Calculated properties

[transition-state theory on r2SCAN+rVV10 (no better than guessing on published processes)] bare Si(100), with buckled dimers (p(2×2)) versus methylated amorphous SiO2 (a model of SiOCH), with 2.8 Si-CH3 and 1.4 OH per nm², initial uptake of methylsilane with no inhibitor, precursor pressure at the surface 10 Pa (remark: this method missed its lab check on sticking probabilities; first steps on ideal surfaces, not a film's selectivity; one patch of a glass that a learned potential made; the limits are for a further step that takes 1 s or no time; the slab may have a lower form; this approach missed its lab check on selectivity; uptake on bare Si may be too low): lower-limit uptake-rate ratio of bare silicon to SiOCH at 600 °C (log10 scale) = 7.5, log10 uptake rate ratio (bare Si/SiOCH, 600 °C, upper bound) = 8.6